Calculated properties

Calculations on an ordered monolayer of the thiol C12H26S (R-SH → RS* + ½ H2, R = dodecyl) on bare Mo(110) (4.77 molecules per nm², 1 per cell) with rev-vdW-DF2 (remark: this kind of calculation missed its lab check) yield a monolayer thickness (from the uncoated surface's top atom to the molecules', not counting H) of 14.8 Å.